Computed values

AlTi4N3 in P-6m2
functional: r²SCAN
300 K resistivity of 8-nm-wide square nanowires calculated with the r²SCAN functional: 83.9 μΩ·cm

ThCu2Si2 in I4/mmm
functional: r²SCAN
300 K resistivity of 8-nm-wide square nanowires calculated with the r²SCAN functional: 46.3 μΩ·cm

La<sub>2</sub>MgSi<sub>2</sub>Te<sub>2</sub> in R-3m
functional: r²SCAN
300 K resistivity of 8-nm-wide square nanowires calculated with the r²SCAN functional: 48.0 μΩ·cm

BePtSr in P2<sub>1</sub>3
functional: r²SCAN
300 K resistivity of 8-nm-wide square nanowires calculated with the r²SCAN functional: 127.5 μΩ·cm

gamma-TiAl in P4/mmm
functional: r²SCAN
300 K resistivity of 8-nm-wide square nanowires calculated with the r²SCAN functional: 22.5 μΩ·cm
κ<sub>el</sub>(300 K): 43 W m-1 K-1

AsInPd<sub>5</sub> in P4/mmm
functional: r²SCAN
300 K resistivity of 8-nm-wide square nanowires calculated with the r²SCAN functional: 39.8 μΩ·cm

NiAs-type CoSb in P63/mmc
functional: r²SCAN
300 K resistivity of 8-nm-wide square nanowires calculated with the r²SCAN functional: 17.9 μΩ·cm

InLiPd<sub>4</sub>Si in P4/mmm
functional: r²SCAN
300 K resistivity of 8-nm-wide square nanowires calculated with the r²SCAN functional: 16.7 μΩ·cm

Al<sub>2</sub>Cu<sub>7</sub>Sn in Amm2
functional: r²SCAN
300 K resistivity of 8-nm-wide square nanowires calculated with the r²SCAN functional: 14.5 μΩ·cm

Cu2Be in I4/mmm
functional: r²SCAN
300 K resistivity of 8-nm-wide square nanowires calculated with the r²SCAN functional: 10.4 μΩ·cm

BeHfSi in P6<sub>3</sub>/mmc
functional: r²SCAN
300 K resistivity of 8-nm-wide square nanowires calculated with the r²SCAN functional: 56.9 μΩ·cm

TiP-type PZr
functional: r²SCAN
300 K resistivity of 8-nm-wide square nanowires calculated with the r²SCAN functional: 46.8 μΩ·cm

TaNbC2 in P63/mmc
functional: r²SCAN
300 K resistivity of 8-nm-wide square nanowires calculated with the r²SCAN functional: 55.8 μΩ·cm

Ga<sub>3</sub>Ir<sub>2</sub>PdTi<sub>3</sub> in P-62m
functional: r²SCAN
300 K resistivity of 8-nm-wide square nanowires calculated with the r²SCAN functional: 147.2 μΩ·cm

Al<sub>3</sub>Ir<sub>4</sub>Zn in Im-3m
functional: r²SCAN
300 K resistivity of 8-nm-wide square nanowires calculated with the r²SCAN functional: 19.0 μΩ·cm
κ<sub>el</sub>(300 K): 322 W m-1 K-1

Ba3Al2Si2 in Immm
functional: r²SCAN
300 K resistivity of 8-nm-wide square nanowires calculated with the r²SCAN functional: 53.3 μΩ·cm

HgSr<sub>2</sub> in I4/mmm
functional: r²SCAN
300 K resistivity of 8-nm-wide square nanowires calculated with the r²SCAN functional: 31.6 μΩ·cm

BeCTh in P6<sub>3</sub>/mmc
functional: r²SCAN
300 K resistivity of 8-nm-wide square nanowires calculated with the r²SCAN functional: 35.3 μΩ·cm

Cd<sub>3</sub>Y in Fm-3m
functional: r²SCAN
300 K resistivity of 8-nm-wide square nanowires calculated with the r²SCAN functional: 27.1 μΩ·cm

ScCd3 in P63/mmc
functional: r²SCAN
300 K resistivity of 8-nm-wide square nanowires calculated with the r²SCAN functional: 34.4 μΩ·cm

B<sub>4</sub>C<sub>2</sub>PaTh in Pmm2
functional: r²SCAN
300 K resistivity of 8-nm-wide square nanowires calculated with the r²SCAN functional: 34.6 μΩ·cm

beta-HNb
functional: r²SCAN
300 K resistivity of 8-nm-wide square nanowires calculated with the r²SCAN functional: 20.9 μΩ·cm

Ba<sub>2</sub>P in R-3m
functional: r²SCAN
300 K resistivity of 8-nm-wide square nanowires calculated with the r²SCAN functional: 48.6 μΩ·cm

LiMgPd<sub>2</sub> in Fm-3m
functional: r²SCAN
300 K resistivity of 8-nm-wide square nanowires calculated with the r²SCAN functional: 20.4 μΩ·cm

N<sub>3</sub>Ta<sub>2</sub> in P-4m2
functional: r²SCAN
300 K resistivity of 8-nm-wide square nanowires calculated with the r²SCAN functional: 57.1 μΩ·cm

CaAg2Si2 in I4/mmm
functional: r²SCAN
300 K resistivity of 8-nm-wide square nanowires calculated with the r²SCAN functional: 19.7 μΩ·cm

Cd<sub>2</sub>MgY in Fm-3m
functional: r²SCAN
300 K resistivity of 8-nm-wide square nanowires calculated with the r²SCAN functional: 22.8 μΩ·cm

InPb in R-3m
functional: r²SCAN
300 K resistivity of 8-nm-wide square nanowires calculated with the r²SCAN functional: 32.8 μΩ·cm

I<sub>2</sub>LaLi in P-3m1
functional: r²SCAN
300 K resistivity of 8-nm-wide square nanowires calculated with the r²SCAN functional: 65.5 μΩ·cm

Y3H2S2 in R-3m
functional: r²SCAN
300 K resistivity of 8-nm-wide square nanowires calculated with the r²SCAN functional: 31.6 μΩ·cm

Ge<sub>2</sub>LaNiSi in I4mm
functional: r²SCAN
300 K resistivity of 8-nm-wide square nanowires calculated with the r²SCAN functional: 23.7 μΩ·cm

CoLaSi<sub>3</sub> in I4mm
functional: r²SCAN
300 K resistivity of 8-nm-wide square nanowires calculated with the r²SCAN functional: 43.7 μΩ·cm